Calculated properties

When In migration by the vacancy mechanism in TiSi2 [Cmcm] (on Si's site, paired with a vacancy of Si, axes a < c < b, rich limits set by the pure elements or spontaneous vacancies, ignoring other compounds) is calculated with PBEsol on r2SCAN geometries (remark: the same calculation in r2SCAN missed its lab check; diffusion in real samples may be far faster), the activation energy of diffusion with equilibrium vacancies (Ti-rich) is 0.65 eV and the activation energy of diffusion with equilibrium vacancies (Si-rich) is 1.66 eV.
When an O atom (bonded to 2 In and 1 Ga at 1.98 to 2.16 Å) in amorphous indium gallium oxide with an atomic In:Ga ratio of 2:1 (undefected host, quenched structure no. 4) is calculated with r2SCAN with semicore states (remark: such values missed their lab check; a learned potential made the glass), the quadrupole coupling C_Q of ¹⁷O is 4.47 MHz.
We ran ωB97X-D3(BJ) on the gas-phase abstraction Ru(CH2CHCH2)2(cod) + H → Ru(cyclo[CH2CH2CHCHCH2CHCHCH])(CH2CHCH2)2 + H2 (cod: 1,5-cyclooctadiene) and found that its reaction entropy at 298 K and 1 bar is 43.0 J/(mol K) and its zero-point contribution to the reaction enthalpy is -13.7 kJ/mol.
We ran HSE06-D3(BJ)//r2SCAN+rVV10 on the etch step (*Si)(*SiH)2SiH + H2O2(g) → (*SiH)2SiH(OH) + *Si(OH) (H2O2 breaking the Si-Si back bond) on Si(110), with one H on each top Si atom (1.25 nm² cell) (remark: its k-points omit Γ, so the gap may be too wide) and found that its calculated gap of the thin slab with its surface states (before the step) is 2.51 eV, its highest occupied level of the slab (before the step, relative to vacuum) is -5.54 eV, its lowest unoccupied level of the slab (before the step, relative to vacuum) is -3.03 eV, its calculated gap of the thin slab with its surface states (after the step, with any gaseous product gone) is 2.53 eV, its highest occupied level of the slab (after the step, with any gaseous product gone, relative to vacuum) is -5.30 eV and its lowest unoccupied level of the slab (after the step, with any gaseous product gone, relative to vacuum) is -2.77 eV.
When a Ga atom (bonded to 4 O; 3.82 Å from the defect) at an O vacancy holding one H (charge +1; as H on metal; the missing O was bonded to 2 In and 1 Ga; nearest metals Ga at 2.0 Å, In at 2.3 Å, In at 2.7 Å, Zn at 3.7 Å and Ga at 3.8 Å) in amorphous mixed oxide of indium, gallium and zinc in the atomic proportions 10:1:1 is calculated with HSE06 on r2SCAN geometries (remark: such values missed their lab check; a learned potential made the glass), the quadrupole coupling C_Q of ⁷¹Ga is 16.0 MHz.
We ran PBEsol + non-self-consistent spin-orbit coupling on rescaled r2SCAN geometries on a free-standing (112) slab, 1.13 nm thick, of NbAs [I4₁md, No. 109] (10 atomic layers thick, different top and bottom surfaces, ordered adsorption of N (3.2 atoms/nm²) on the Nb-terminated top only, conduction along [11̄0] at 300 K) (remark: not checked against measurements; functionals differ widely on its moments) and found that its ballistic conductance per width (Fermi level shifted by -0.2 eV) is 2.42 G₀/nm, its ballistic conductance per width (Fermi level shifted by -0.1 eV) is 1.84 G₀/nm, its ballistic conductance per width (Fermi level shifted by +0.1 eV) is 2.25 G₀/nm and its ballistic conductance per width (Fermi level shifted by +0.2 eV) is 2.35 G₀/nm.
When the gas-phase proton-transfer reaction RuO(OH)F₃ + H₂O → RuO(OH)₂F₂ + HF is calculated with transition-state theory with Eckart tunneling on r2SCAN-D4//ωB97X-D3(BJ) (remark: the same calculation in ωB97M-V missed its lab check on rates), the log10 of the rate constant in cm³ molecule⁻¹ s⁻¹ (100 °C, high-pressure limit) is -14.0, the log10 of the rate constant in cm³ molecule⁻¹ s⁻¹ (200 °C, high-pressure limit) is -14.0, the log10 of the rate constant in cm³ molecule⁻¹ s⁻¹ (300 °C, high-pressure limit) is -14.0 and the log10 of the rate constant in cm³ molecule⁻¹ s⁻¹ (400 °C, high-pressure limit) is -14.0.
When a tantalum interstitial (Taᵢ) in 4H-SiC (4H polytype, charge state +2, S = 1/2, approximately Cs symmetry) is calculated with PBEsol on HSE06 geometries, the net spin on all the C atoms is 0.42 electrons, the net spin on all the Si atoms is 0.27 electrons and the net spin on all the Ta atoms is 0.32 electrons.
When 1.3×10²¹ cm⁻³ Pb-doped SiC (polytype 4H, P63mc, Si-site dopant fraction 2.78%) (r2SCAN cell dimensions of the dopant-free crystal, periodic neutral dopants, h site 4-fold coordinated by C, local point group 3m, spin-orbit effects excluded) is calculated with TASK on r2SCAN geometries (remark: not checked against measurements; another form is close in energy, and other methods may prefer it), the band velocity relative to the undoped band's (corrected for the array's band folding, conduction band, at the level that one electron per dopant would reach) is 0.98, the spectral weight kept by the unfolded band (conduction band, at the level that one electron per dopant would reach) is 92 %, the share of the band on Pb (conduction band, at the level that one electron per dopant would reach) is 2.1 % and the share of the band on the replaced atom before doping (conduction band, at the level that one electron per dopant would reach) is 1.9 %.
We ran RPBE//rev-vdW-DF2 on RhCl(CO) adsorbed on Si-terminated MnP-type RhSi(011) (axes b < a < c) precovered with 15.2 Si per nm² (1.58 nm² cell) (remark: the same calculation in rev-vdW-DF2 missed its lab check on clean surfaces; an adsorbed state may be short-lived) and found that its formation energy (against Rh(s), CH4(g), H2O(g), HCl(g) and H2(g)) is 0.27 eV.
We ran r2SCAN molecular dynamics on the recoil ejection of F from the surface of reconstructed a-HfO₂ surface with F (F sitting 1.66 Å below the top atom, 2-fold coordinated to substrate Hf, one run after a 10.02 eV kick straight out along the normal, lateral cell area 1.19 nm², 0 K) (remark: a learned potential made the glass) and found that its magnetic moment within the F's atomic spheres (at 5.45 fs) is 0.00 μB, its magnetic moment within the F's atomic spheres (at 11.47 fs) is 0.00 μB, its magnetic moment within the F's atomic spheres (at 17.28 fs) is 0.00 μB, its magnetic moment within the F's atomic spheres (at 25.46 fs) is 0.00 μB, its magnetic moment within the F's atomic spheres (at 34.97 fs) is 0.28 μB and its magnetic moment within the F's atomic spheres (at 43.86 fs) is 0.36 μB.
When a surface Co atom (bonded to 9 Co, and to C and Mo of the adsorbate; 0.1 Å above the adsorbate-free surface's top heavy atom; one of 3 alike) beside the adsorbed product of the step Mo(CO)6 → Mo(CO)5* + CO* on bare Co(0001) surface (adsorbate coverage of 1.19 per nm²) is calculated with RPBE ΔSCF on r2SCAN+rVV10 geometries (remark: its lab check passed, but had no case like this; the product may have lower forms; about the mean of a spin-split line), the core-level Co 2p3/2 binding-energy shift (relative to the substrate's own line) is -0.12 eV.
We ran TASK on r2SCAN+rVV10 geometries on a short-circuited Rh(001)/KNbO₃(001)/Rh(001) capacitor with a tetragonal P4mm film (16 cation planes, NbO₂/KO terminated (bottom/top), fcc Rh electrodes strained to the film, abrupt monodomain model, P pointing toward the top interface) (remark: not checked against measurements; sensitive to the k-mesh; a band edge is near the Fermi level in r2SCAN+rVV10, so carriers may spill into the film) and found that its out-of-plane electric field in the film (negative if it opposes the polarization) is -0.6 MV/cm.
We ran r2SCAN+rVV10//rev-vdW-DF2 on solid C12H27S3Sb (SMILES CC(C)(C)[S][Sb]([S]C(C)(C)C)[S]C(C)(C)C) (molecular crystal, space group P63, 2 formula units per primitive cell, an ordered model of a disordered crystal) (remark: the same calculation in rev-vdW-DF2 missed its lab check on differences between like compounds) and found that its sublimation enthalpy at 298 K is 121.2 kJ/mol.
When perovskite BaTiO3 with 2 Sr for Ba and 2 Hf for Ti in 8 formula units (one quasi-random cell, stress-free, space group Cm, pseudocubic axes a ≤ b ≤ c, single domain at 0 K and fixed strain) is calculated with DFT (PBEsol) (remark: the same calculation in r2SCAN+rVV10 missed its lab check; the cell is polar, so this may be a frozen ferroelectric's response), the permittivity between fields of ±1 MV/cm (along b) is 65.5, the polarization induced by 1 MV/cm (along b, in the stiffer sense) is 4.49 μC/cm², the energy density stored at 1 MV/cm (along b, in the stiffer sense) is 2.17 J/cm³, the polarization induced by 1 MV/cm (along b, in the softer sense) is 6.93 μC/cm² and the energy density stored at 1 MV/cm (along b, in the softer sense) is 4.02 J/cm³.
When SiH₂Cl₂* → SiHCl₂* + H* over Ni-terminated δ-phase Ni₂Si(100) (setting b < a < c) carrying 22.9 Ni atoms nm⁻² (slab area 1.05 × 10⁻¹⁴ cm² per cell) is calculated with optB88-vdW//rev-vdW-DF2 (remark: the same calculation in rev-vdW-DF2 missed its lab check on clean surfaces' barriers; an adsorbed state may be short-lived; it may split as it lands; the saddle is mainly another motion than the bond's breaking), the activation barrier from the adsorbed reactant is 0.05 eV.
When Hf on In's site next to Zn on Ga's site in InGaZnO4 [P2/m] (Ga and Zn ordered in rows, charge +1, spin 1/2, on the In site with 6 O at a mean 2.19 Å, about Cs symmetry, nucleus: Hf with 7 O at 2.08 to 2.33 Å, part of the defect, 6.18 Å from the atom with the most spin) is calculated with DD-PBE0 on HSE06 geometries, the net spin on the atom (in its Voronoi cell) is 0.000 electrons.
When an O atom (bonded to 1 Ga at 1.90 Å, 1 Zn at 1.99 Å and 1 Hf at 2.03 Å; 3.1 Å from the defect's centre; 0.2 Å into the amorphous InGa3Zn2O8 from the interface) at a Ga vacancy with added 3 H (charge 0; 2.5 Å into the amorphous InGa3Zn2O8 from the interface) in a stack of amorphous HfO2 on amorphous InGa3Zn2O8 is calculated with r2SCAN ΔSCF on HSE06 geometries (remark: atoms' shifts narrowly missed their lab check; one small model of the interface), the core-level O 1s binding-energy shift (relative to the same atom without the defect) is 0.07 eV.
We ran r2SCAN on r2SCAN+rVV10 geometries on a Cl atom (in Cl2HSi; bonded to Si) of reacted SiHCl3 (split into Cl2HSi (on Cu and O) and Cl (on Cu)) on bare Cu₂O(111) surface (adsorbate coverage of 0.81 per nm²) (remark: another termination may be more stable; the surface is metastable, as it has a lower form; includes a rearrangement of the slab; other products may be lower) and found that its Bader charge of Cl (ground state) is -0.73 e.
We ran r2SCAN on r2SCAN+rVV10 geometries on a surface Cu atom (bonded to 9 Cu, and to I of the adsorbate; 0.1 Å above the adsorbate-free surface's top heavy atom) beside intact adsorbed HI on bare Cu(111) surface (adsorbate coverage of 1.14 per nm²) (remark: at best metastable, as a reacted form is lower) and found that its Bader charge of Cu (ground state) is 0.03 e and its Bader charge of Cu (with the core hole, counting its charge) is 0.53 e.
When an O atom (bonded to 1 In and 2 Ga; 3.68 Å from the defect) at an O vacancy (charge 0; the missing O was bonded to 3 Ga; nearest metals Ga at 1.9 Å, Ga at 2.2 Å, Ga at 2.4 Å, Ga at 2.6 Å and Ga at 3.9 Å) in amorphous indium gallium oxide with an atomic In:Ga ratio of 1:5 is calculated with r2SCAN meta-GGA (remark: not checked against measurements; a learned potential made the glass; with the core hole its sign may differ), the initial-state O 1s binding-energy shift (relative to its element's mean in the defect-free film) is -0.25 eV and the initial-state O 1s binding-energy shift (relative to the same atom without the defect) is 0.21 eV.
When gaseous BMe2(dmp) (name: (3-dimethylaminopropyl)dimethylborane) is calculated with ωB97M-V//ωB97X-D3(BJ) (remark: not checked against measurements), the vertical ionization energy is 9.08 eV and the adiabatic ionization energy is 7.81 eV.
When the reaction B2H6(g) → BH3* + BH3* (dissociative adsorption; the two halves go to neighbouring atoms of two dimers in one row) at whichever two nearby dimer atoms give the lowest path (bare Ge and bare Ge) on clean Ge(001)-(2×1) (slab model with a 2.56 nm² lateral cell) is calculated with rev-vdW-DF2//r2SCAN+rVV10 (remark: not checked against measurements), the adsorption energy before reaction (negative if bound) is -0.30 eV, the reaction energy (from the separated reactants to the product) is 0.09 eV and the reaction energy (from the separated reactants to the product, at the best site found) is -0.14 eV.
We ran HSE06 on r2SCAN+rVV10 geometries on a hydrogen ion (H⁺) bonded to O at the 180° ferroelectric domain wall on (110) in tetragonal PbTiO₃ (a and b locked to those of SrTiO₃, defect with q = +1 at (0.5, 0.5, 0) (non-polar parent cell, fractional), A_wall = 91 Å² per defect) (remark: not checked against measurements; may not be converged with the cell's length) and found that its barrier for the same area of wall without the defect is 0.432 eV.